First-principles data

Crystal & Space group & Theory & Result \\
\hline
orthorhombic Al1 Ca1 Rb1 Te3 & Cmcm & r2SCAN+rVV10 & electron density of states mass 0.47 m_e; effective density of conduction states at 300 K 8.1e+18 per cm³; distance to the next conduction band 0.27 eV; hole mass 0.71 m_e; hole density of states mass 2.0 m_e; effective density of valence states at 300 K 6.9e+19 per cm³ \\
orthorhombic Ce1 Rb1 Se3 Zn1 & Cmcm & r2SCAN+rVV10 & energy of formation -1.61 eV per atom \\